compound & case & method & smallest interatomic distance between non-bonded adsorbate B and surface H atoms [angstrom] & largest adsorption-induced change in B-H bond length [angstrom] \\
\hline
B2H6 adsorbed on Si(110)-(1×1)-H with monolayer H termination of the top Si atoms & intact molecule, surface coverage 0.80 nm^-2 & r2SCAN+rVV10 & 2.90 & 0.002 \\
Ge(100)-(2×1) with one H on each dimer atom and adsorbed B2H6 & intact molecule, surface coverage 0.78 nm^-2 & r2SCAN+rVV10 & 2.89 & 0.004 \\